First-principles data

Calculations on O$_{7}$Sc$_{3}$Ta (#20) with revTPSS yield an electron band mass of 1.41 m0.
With DFT-PBEsol, we obtain for Al$_{2}$AsGa$_{2}$P$_{3}$ (#6) an electron band mass of 0.31 m0.
With DFT-PBEsol, we obtain for GeHfN$_{8}$Si$_{4}$ (#6) an electron band mass of 0.91 m0.
Calculations on Sb2SSeTe (R3m) (+1.5% biaxial strain in the (0001) plane) with revPBE+D3(BJ) yield an electron band mass of 0.23 m0.